According to HSE, Si on Hf's site next to Ti on Hf's site in monoclinic HfO2 (space group P21/c) (charge +1, spin 1/2, about C1 symmetry, nucleus: Hf with 7 O at 2.05 to 2.23 Å, 3.71 Å from the atom with the most spin) (remark: a lower, rearranged state exists; the isotropic part lacks core polarization) has an isotropic component of the ¹⁷⁷Hf hyperfine tensor of -8.29 MHz and an axial part (A∥ − A$_{iso}$)/2 of the ¹⁷⁷Hf hyperfine tensor of 0.26 MHz.